WF6 adsorbed on TiN(111), with a full layer of O in the places of the next N, and H on one O in three (0.93 nm² cell) was studied in r2SCAN+rVV10 (remark: crowded by its periodic images; the adsorbed molecule is an ion), where its shortest distance from the molecule's F to the surface's H equals 1.84 Å, its maximum relative elongation of the molecule's W–F bonds on adsorption equals 3 % and its net QTAIM (Bader) charge of the adsorbed species equals -0.50 e.
MoF6 adsorbed on methylated a-SiO₂ representing SiOCH, with surface densities of 2.8 nm⁻² for Si-CH₃ and 1.4 nm⁻² for OH (A = 1.45 nm² per cell) was studied in r2SCAN+rVV10 (remark: one patch of a glass that a learned potential made; the slab may have a lower form), where its shortest distance from the molecule's F to the surface's H equals 2.24 Å and its net QTAIM (Bader) charge of the adsorbed species equals -0.05 e.
WF6 adsorbed on a full inhibitor layer of bis(dimethylamino)dimethylsilane (bound by SiMe2(NMe2)2 + H* → SiC4H12N* + C2H7N; 1.8 per nm²) on OH-terminated amorphous Al₂O₃ (7.2 OH nm⁻²) (A = 1.11 nm² per cell) was studied in r2SCAN+rVV10 (remark: one patch of a glass that a learned potential made; the slab has a lower form), where its shortest distance from the molecule's F to the surface's H equals 2.47 Å, its vertical position of the precursor's W atom relative to the topmost non-hydrogen atom of the unperturbed layer, positive above equals 1.2 Å and its net QTAIM (Bader) charge of the adsorbed species equals -0.08 e.
WF6 adsorbed on a full inhibitor layer of acetylacetone (enol) (bound by Hacac + NH2* → C5H7O2* + NH3; 3.4 per nm²), less one molecule per cell, on a-Si₃N₄ with 4.3 NH₂/nm² and 4.3 NH/nm² (A = 1.16 nm² per cell) was studied in r2SCAN+rVV10 (remark: one patch of a glass that a learned potential made; the slab has a lower form), where its shortest distance from the molecule's F to the surface's H equals 2.31 Å, its vertical position of the precursor's W atom relative to the topmost non-hydrogen atom of the unperturbed layer, positive above equals 0.0 Å and its net QTAIM (Bader) charge of the adsorbed species equals -0.07 e.